DFT results

Calculations on K2HgBr3Cl (Cm) with HSE06 (remark: doubtful: it includes the strain energy of another functional's geometry) yield an energy of mixing from K2HgCl4 and K2HgBr4 in the C2/m structure of 3.206 meV/atom.